Computed values

- Mo1 O6 W1 (Pm), freestanding sheet, 1 ML: rev-vdW-DF2 (remark: doubtful) ionization energy 8.40 eV
- Bi1 Sb1 Te3 (P2/m), freestanding sheet, N = 2 layers: PBE0@PBE calculated band gap 1.18 eV
- CsPbBrCl$_{2}$ perovskite (P4/mmm): PBEsol hole mass (harmonic mean over directions) 0.154 m_e, shear modulus (Hill average) 9.65 GPa, Young's modulus (Hill average) 25.55 GPa, highest zone-centre vibration of the computed cell 124.1 cm⁻¹, Poisson's ratio (Hill average) 0.324, longitudinal speed of sound in a polycrystal 2.904 km/s
- KLaF$_{4}$ (potassium lanthanum tetrafluoride) (Pmn2$_{1}$), $\mathrm{Na_{K}}$ defect, 1 out of 4: PBEsol substitution energy 0.24 eV
- Ga3 In1 S1 Se3 (P3m1), neutral $\mathrm{S_{i}}$ defect, 32 atoms per supercell: PBE+D3(BJ) calculated gap between filled and empty levels 0.708 eV
- WAs$_{2}$ (tungsten diarsenide) (C2/m), (100) face, 8.0 Å slab: PBE mean distance to the nearest neighbour 2.581 Å, distance between the film's outermost nuclei 6.414 Å, shortest distance between two atoms 2.529 Å
- Re2B (I4/mcm): PBEsol density of states within about 0.4 eV of the Fermi level 0.465 states/eV per atom
- Cd2SSe (P3m1), (11-20) surface, 8.4 Å film: LDA electron affinity 4.58 eV